DFT results

amorphous In-Zn oxide (In:Zn = 2:1), In atom (bonded to 6 O; 2.71 Å from the defect) at two interstitial H from a split H2 (charge 0; as one H on metal and a hydroxyl; the metals nearest to either H are Zn at 1.6 Å, Zn at 2.4 Å, In at 2.5 Å, Zn at 2.6 Å and In at 2.7 Å)
functional: DFT-r2SCAN
remark: such values missed their lab check, which had only other elements; a learned potential made the glass
¹¹⁵In quadrupolar coupling constant C_Q: -204 MHz
EFG asymmetry parameter η: 0.59

amorphous In-Ga mixed oxide with a molar In-to-Ga ratio of 2:1, In atom (bonded to 6 O at 2.07 to 2.55 Å), defect-free, melt-quenched sample 7
functional: r²SCAN with semicore states
remark: such values missed their lab check, which had only other elements; a learned potential made the glass
¹¹⁵In quadrupolar coupling constant C_Q: -297 MHz